Simulation summary

- O2 on O/Ni(111) (3/8 ML O*, remote from the pair): the mean of r2SCAN and BEEF-vdW O2 dissociation activation energy Ea 0.00 eV, dissociative adsorption energy of O2 -1.70 eV, φ of the starting surface before O2 is added 6.41 eV
- O2 on 1/2 ML O/Co(0001): BEEF-vdW (VASP, free layers: 2, k points: 12, layers: 4) O2 dissociation activation energy Ea 0.53 eV, dissociative adsorption energy of O2 -1.60 eV, φ of the starting surface before O2 is added 6.58 eV
- O2 on 3/4 ML O/Ti(0001): r2SCAN (VASP) O2 dissociation activation energy Ea 0.00 eV, dissociative adsorption energy of O2 -10.51 eV, φ of the starting surface before O2 is added 4.63 eV